DFT results

compound & space group & system & method & remark & highest zone-center phonon frequency [cm-1] \\
\hline
triclinic As2Se5Sn & #1 & - & rVV10 & without LO-TO splitting & 247 \\
monoclinic SiAs & C2/m & at 6 GPa & PET-OMat-S+D3(BJ) (machine-learned potential) & without LO-TO splitting & 527 \\
tetragonal GaIn2Zr & #139 & - & HSE06 & without LO-TO splitting & 193 \\
trigonal Ag2MgSrZn2 & #164 & - & PET-OMat-S (machine-learned potential) & without LO-TO splitting & 192 \\
trigonal Hf3O2S2Sc & #156 & - & PBEsol & without LO-TO splitting & 381 \\
orthorhombic Ag3AuCa4P4 & #44 & - & r2SCAN & without LO-TO splitting & 316 \\
rhombohedral F6IrRb & #166 & - & r2SCAN & without LO-TO splitting & 662 \\
rhombohedral Al2GaIn2P5 & #160 & at 1 GPa & PBEsol & without LO-TO splitting & 457 \\
tetragonal Au2BaTe2 & #139 & - & PET-OMat-S+D3(BJ) (machine-learned potential) & without LO-TO splitting & 131 \\
TiAu2Al & P63/mmc & - & PBEsol & without LO-TO splitting & 310 \\
trigonal BrIrTe & #156 & - & rev-vdW-DF2 & without LO-TO splitting & 219 \\
orthorhombic NbPdWZr & #71 & uniaxially strained by -2% along [010] & r2SCAN & without LO-TO splitting & 251 \\
rhombohedral Cd2MgS4Zn & #160 & - & SevenNet-0 (machine-learned potential) & without LO-TO splitting & 331 \\
trigonal Al6N5P & #157 & - & PET-MAD-S 1.6+D3(BJ) (machine-learned potential) & without LO-TO splitting & 740 \\
hexagonal La2P2PdPt & #187 & -1% (0001) biaxial strain & r2SCAN & without LO-TO splitting & 289 \\
tetragonal Pd3Zn & #139 & - & HSE06 & without LO-TO splitting & 213 \\
trigonal Hg3S5Se3Zn5 & #156 & +2.4% (0001) biaxial strain & PBEsol & without LO-TO splitting & 318 \\
hexagonal InLuZn & #189 & fixed MgLuZn cell & r2SCAN & without LO-TO splitting & 175 \\
cubic Ni4RhTa & #216 & - & HSE06 & without LO-TO splitting & 430 \\
Mg5HgS2Se2Te2 & P1 & - & r2SCAN & without LO-TO splitting & 341 \\
Hg2Cd3S4Se & R3m & +3% biaxial strain in the (0001) plane & PBEsol & without LO-TO splitting & 277 \\
orthorhombic AgLaO3 & #40 & - & HSE06 & without LO-TO splitting & 636 \\
orthorhombic IrMo2Pd5 & #38 & applied [100]–[001] shear of +3.38% & PBEsol & without LO-TO splitting & 234 \\
trigonal SSe3TiZr & #156 & fixed TiMoSSe3 cell & r2SCAN+D3(BJ) & without LO-TO splitting & 391 \\
HfAg & P4/nmm & - & PBEsol & without LO-TO splitting & 166 \\
rhombohedral Be2Hg2Te7Zn3 & #160 & - & r2SCAN & without LO-TO splitting & 467 \\
trigonal CdMg3Se8Zn4 & #156 & - & r2SCAN & without LO-TO splitting & 337 \\
orthorhombic MoPt3 & #59 & +0.8% (100) biaxial strain & r2SCAN & without LO-TO splitting & 196 \\
tetragonal IrNiSn4 & #123 & - & HSE06 & without LO-TO splitting & 189 \\
tetragonal AlO2SY & #99 & fixed BiAlO2S cell & BLYP & without LO-TO splitting & 531 \\
monoclinic Au2CsK2P2Rb & #6 & +2% (001) biaxial strain & PET-MAD-S 1.6 (machine-learned potential) & without LO-TO splitting & 294 \\
tetragonal CaMgS2 & #123 & - & PBEsol & without LO-TO splitting & 320 \\